Calculations on the gas-phase dissociation InMe(iPr)⁺ → InMe + iPr⁺ with ωB97M-V//ωB97X-D3(BJ) (remark: not checked against measurements) yield an energy of dissociation at 0 K of 2.25 eV.
With PBE0-D3(BJ)/SMD//B3LYP-D4, we obtain for the aqueous cleavage of the Hf-O bond of Hf(OH)2F-OHf(OH)3 (a cluster model of HfO2) by H2O2 (keeping its O-O bond) (3 further explicit waters, etchant at 1 mol/L, a path on which the metal first binds the new group) (remark: this method missed its lab check; includes the metal's uptake of water; the metal may hold too few waters; forms with a further bridge, which can be much lower, were left out) a ΔG of TS5 (Hf–O cleavage) vs. separated reactants at 25 °C of -48.8 kJ mol⁻¹ and a relative Gibbs energy of the post-reaction complex (25 °C, separated reactants as zero) of -57.4 kJ mol⁻¹.
Calculations on the reaction Si-H + NH3 → Si-NH2 + H2 of one molecule with one Si-H bond in hydrogenated amorphous silicon-carbon alloy (a-SiC:H) with 42 at.% H (model composition Si40C44H60) (at one 1.48 Å bond picked as typical, with the attacked Si bonded to 1 H, 1 C and 2 Si, and the leaving H to 1 Si) with r²SCAN+rVV10 (remark: the glass is a bond-switching model) yield a ZPVE contribution to the reactant-complex energy (w.r.t. the infinitely separated molecule and glass) of 0.07 eV and a ZPE correction to the reaction energy (relative to the free gas and the empty glass, by-product removed to the gas phase) of -0.17 eV.
With scalar-relativistic r²SCAN, we obtain for a pair of neutral Ni and Ge atoms in vacuum (lowest-energy state found, separate α and β spatial orbitals) an expectation value of S² at a separation of 0.25 Å of 2.00, an expectation value of S² at a separation of 0.3 Å of 2.00, an expectation value of S² at a separation of 0.35 Å of 2.01, an expectation value of S² at a separation of 0.4 Å of 2.00, an expectation value of S² at a separation of 0.45 Å of 0.00 and an expectation value of S² at a separation of 0.5 Å of 2.01.
With HSE06 ΔSCF on r²SCAN+rVV10 geometries, we obtain for a surface Hf atom (bonded to 6 O, and to N of the adsorbate; 1.7 Å below the adsorbate-free surface's top heavy atom; one of 2 alike) beside intact adsorbed Hf(NEtMe)4 on hydroxylated monoclinic HfO2(-111) surface (2.3 terminal OH/nm², 2.3 bridging OH/nm²) (coverage 0.76 × 10¹⁴ cm⁻²) (remark: its lab check passed, but had no case like this; its calibration, in a metal, may not carry over; less sure for a transition metal in a compound) a binding energy E_b of the hafnium 4f7/2 level with respect to the vacuum level of the surface without adsorbates (calibrated to one measured line) of 21.27 eV.
Calculations on the product complex of the gas-phase ligand exchange RuF5 + Zn(C2H5)2 → Ru(C2H5)F4 + Zn(C2H5)F (quartet) with ωB97X-V (remark: spin-contaminated) yield a r(Ru–F) of the scissile bond of 4.76 Å, a Ru–F Mayer BO (bond cleaved in the reaction) of 0.00, a r(Zn–C) of the scissile bond of 3.89 Å, a Zn–C Mayer BO (bond cleaved in the reaction) of 0.00, a Ru–C separation for the bond created by the reaction of 2.02 Å and a ruthenium-carbon bond order from Mayer analysis for the bond that the reaction forms of 1.06.
Calculations on oxygen vacancy (V_O) in amorphous indium gallium zinc oxide with In:Ga:Zn = 1:4:1 (sample #4, 174 atoms) with r2SCAN (remark: a learned potential made the glass; not checked against measurements) yield an average relative energy across all O sites, each only locally relaxed, with the most stable configuration found as zero, charge +2 of 1.65 eV and a site-to-site standard deviation of the energy across all O sites, charge state +2, local relaxation only of 0.80 eV.
With ωB97M-V/SMD//B3LYP-D4 with 12 explicit outer waters and a learned potential's vibrations, we obtain for the aqueous conversion of [Ti(H3SiO4)(OH)3(H2O)2] (octahedral, singlet, ligand bound by 1 O, protonated at O ×3) to [Ti(H3SiO4)(OH)3(H2O)] (trigonal bipyramidal, singlet, ligand bound by 1 O, protonated at O ×3) (balanced by liquid water; ligand, in any protonation state: silicate) (remark: not checked against measurements; unsure by about 10 kJ/mol) a standard-state Gibbs free energy change (25 °C) of 2.0 kJ mol⁻¹.
With RPBE//rev-vdW-DF2, we obtain for the reaction Ti(CH3CH(CH3)O)3(NH2)* → Ti(CH3CH(CH3)O)2(NH2)* + CH3CH(CH3)O* on N/Ti-terminated TiN(100) a transition-state energy relative to the adsorbed reactant of 1.61 eV.
Calculations on MoCl5 adsorbed on a full inhibitor layer of 1,2,4-triazole (bound by triazole → C2H3N3*; 2.6 per nm²) on bare Mo(110) (1.54 nm² cell) with transition-state theory on rev-vdW-DF2//r²SCAN+rVV10 (remark: not checked against measurements; with estimated vibrations) yield an activation energy for molecular desorption from the Arrhenius equation at 400 °C of 1.97 eV, a log10 of the molecular desorption rate constant in s⁻¹ at 250 °C of -1.0, a log10 of the molecular desorption rate constant in s⁻¹ at 400 °C of 3.3 and a log10 of the molecular desorption rate constant in s⁻¹ at 550 °C of 6.0.
Calculations on the gas-phase reaction BiH2I → BiH2 + I with a collision-limit estimate on CCSD(T)//PBE0-D3(BJ) (remark: not checked against measurements) yield an upper limit of log10 k∞ (k∞ in s⁻¹) at 200 °C of -5.4, an upper limit of log10 k∞ (k∞ in s⁻¹) at 300 °C of -1.8 and an upper limit of log10 k∞ (k∞ in s⁻¹) at 400 °C of 0.8.
Calculations on H2F3⁻-mediated Si–N bond breaking in the Si(OH)3-N(SiH3)2 cluster model of silicon nitride in water (plus 3 explicit H2O, etchant conc. 1 M, proceeding associatively) with LC-ωPBE-D3(BJ)/SMD//B3LYP-D4 (remark: this method missed its lab check; the change with temperature is unreliable; ωB97M-V's Si-N barriers are far below those from measured etch rates) yield a base-10 logarithm of the per-bond Eyring rate in s⁻¹ at 80 °C and an etchant concentration of 1 mol L⁻¹ of 2.3.